{"formula": "adsorbed CH2CO on Mo(111)", "xc": "detailed balance with unit sticking on rev-vdW-DF2", "remark": "this method missed its lab check on binding energies", "log10 of the thermal desorption rate constant k_des in s⁻¹ at 200 °C": -10.3, "log10 of the thermal desorption rate constant k_des in s⁻¹ at 300 °C": -5.5, "log10 of the thermal desorption rate constant k_des in s⁻¹ at 400 °C": -2.1}
{"formula": "beta-trisilicon tetranitride", "sg": "P6_3/m", "case": "H_i–O_i complex, net spin moment: 1 μB for charge 0, 0 μB for charge -1, metastable defect configuration for charge 0", "xc": "DD-r2SCAN", "remark": "one charge is never the lowest (negative U); from an extrapolated curve; such barriers missed their lab check, and real ones can be far lower", "Marcus barrier for electron capture in charge state 0 [eV]": 2.38, "classical hole capture barrier at charge -1 from the configuration coordinate diagram [eV]": 0.01, "hole capture barrier from Marcus theory (initial charge state -1) [eV]": 0.01}
{"formula": "elemental silicon-I", "case": "Al_Si–Ga_Si complex, charge -1, spin 1/2, about C3v symmetry, nucleus: Si with 4 Si at 2.35 to 2.36 Å, 3.71 Å from the atom with the most spin, mean of 3 alike", "xc": "r2SCAN on HSE06 geometries", "N↑ − N↓ in the atom's Voronoi cell [electrons]": 0.032}
{"formula": "step Al(C2H5)3I* + Cu* → Al(C2H5)2I* + Cu(C2H5)* on the Al-terminated (001) facet of the θ phase of CuAl2", "xc": "r2SCAN+rVV10//rev-vdW-DF2", "remark": "the same calculation in rev-vdW-DF2 missed its lab check; the surface itself rearranges; the saddle is only one stage's, and another may be higher; DFT didn't follow the whole path; further bonds break past the saddle", "activation barrier with respect to the separately adsorbed reactants [eV]": 0.87}
{"formula": "tetragonal lead(II) titanate", "sg": "P4mm", "case": "Ni_Pb defect", "xc": "HSE06", "remark": "less sure for a partly filled d or f shell; the host's gap is unsure; this method missed its lab check", "(+/0) charge transition level above the VBM [eV]": 0.43, "(+/0) charge transition level below the CBM [eV]": 2.72, "(0/-) charge transition level above the VBM [eV]": 2.31, "(0/-) charge transition level below the CBM [eV]": 0.83}
{"formula": "non-crystalline AlOF", "case": "ligand transfer F* + Hacac → acac* + HF, which hands acac to a top Al atom (originally bonded to 4 F and 2 O), 1.39 nm² supercell", "xc": "HSE06-D3(BJ)//r2SCAN+rVV10", "remark": "not checked against measurements; one site of one small amorphous model; the starting site has a lower form", "adsorption energy of the reactant in the initial state, negative when bound [eV]": -1.33, "E_rxn for the most stable form of the surface found, isolated reactants to isolated products [eV]": -0.79}
{"formula": "gaseous W(NH2)⁺", "case": "cation of: amidotungsten", "xc": "ωB97M-V//ωB97X-D3(BJ)", "spin multiplicity of the lowest electronic state": 5}
{"formula": "Mg-Ti co-doped wurtzite AlN with 8.33% Mg and 8.33% Ti on the cation sites", "case": "(0001) film, equibiaxial strain -3%, one SQS realization, cell contents Al40Mg4Ti4N48", "xc": "r2SCAN+rVV10", "ECN of N": 3.9, "mean bond distance of N to its bonded neighbours [Å]": 1.875}
{"formula": "Ru(0001)-(2×2) with 0.25 ML of O in hcp sites", "case": "surface Ru atom (bonded to H and 9 Ru, and to C of the adsorbate; 1.2 Å below the adsorbate-free surface's top heavy atom) beside intact adsorbed Ru(EtCp)2, areal coverage of 0.99 per square nanometer", "xc": "r2SCAN ΔSCF on r2SCAN+rVV10 geometries", "remark": "its lab check passed, but had no case like this", "binding energy Eb of the ruthenium 3d5/2 level with respect to the Fermi energy after calibration to one experimental line [eV]": 279.60, "XPS chemical shift of Ru 3d5/2 from the substrate component [eV]": -0.39, "Ru 3d5/2 XPS shift due to initial-state effects, measured from the substrate's own peak [eV]": -0.39, "final-state term of ΔEB(Ru 3d5/2) relative to the substrate peak [eV]": 0.00}
{"formula": "amorphous InGaZnO4 (cooled at 270 K/ps)", "case": "O atom (bonded to 1 In, 1 Ga and 1 Zn at 1.82 to 2.02 Å), defect-free, quenched sample 6", "xc": "r2SCAN", "remark": "such values missed their lab check; a learned potential made the glass", "¹⁷O quadrupolar coupling constant C_Q [MHz]": 5.57, "asymmetry parameter η of the electric field gradient tensor": 0.23}
{"formula": "Al in place of Ti at the head-to-tail 90° domain wall on (101) in tetragonal PbTiO3", "case": "charge -1, defect at (0.5, 0.5, 0.5) of the non-polar parent's cell, one defect per 89 Å² of wall", "xc": "r2SCAN on r2SCAN+rVV10 geometries", "remark": "not checked against measurements; the periodic cell distorts the wall's potential step; uncorrected for its images' field, which can attract the wall", "Eb to the domain wall (positive if attractive) [eV]": 0.106, "defect energy offset between the two domains, magnitude [eV]": 0.001}
{"formula": "wurtzite aluminium nitride", "sg": "P6_3mc", "case": "B_Al–Be_Al complex, charge -1, C1 symmetry, atom: the defect's B, with 4 N as neighbours", "xc": "r2SCAN", "largest wavenumber from the one-atom partial Hessian (rest of the lattice frozen) [cm⁻¹]": 662, "Einstein-oscillator wavenumber ν̃_E for one atom vibrating along its second-stiffest axis in an otherwise rigid lattice [cm⁻¹]": 610, "lowest vibrational wavenumber from the single-atom partial Hessian (all other atoms frozen) [cm⁻¹]": 558}